{"formula": "unsupported (110) nanosheet comprising 8 cationic layers of m-Hf0.5Zr0.5O2 (P21/c)", "case": "Hf and Zr in alternate planes, with 1 × (O replaced by 2 Cl) on each face per 38 Å² cell", "xc": "r²SCAN+rVV10", "remark": "not checked against measurements", "mean bond length of Cl bound to 1 cation (at the face with the higher vacuum level) [Å]": 2.38, "mean Bader charge of Cl bound to 1 cation (at the face with the higher vacuum level) [e]": -0.65, "mean cation–Cl bond length for 2-coordinate Cl on the higher-vacuum-level side [Å]": 2.61, "average Bader charge of 2-fold cation-coordinated chlorine at the higher-vacuum-level surface [e]": -0.68, "mean cation–O bond length for 3-coordinate O on the higher-vacuum-level side [Å]": 2.09, "average Bader charge of 3-fold cation-coordinated oxygen at the higher-vacuum-level surface [e]": -1.29}